TASK run on trigonal GaB2N2P (space group P3m1), at 5 GPa finished: electron effective mass m* = 0.39 m_e
r2SCAN run on WSe2, nanosheet finished: average in-plane Young's modulus of the sheet = 124.3 N/m